DFT results

Si vacancy near the SiO2 interface with fully relaxed (001)-oriented Si0.5Ge0.5, 3.3 Å into the Si0.5Ge0.5 from interface 2, at a site bonded to 2 Ge + 2 Si by HISS (remark: one site in one model; a nearby site is lower; a lower state of another sort isn't counted; the same calculation in HSE06 missed its lab check) => defect transition level (-1/-2) above EV of Si0.5Ge0.5 1.15 eV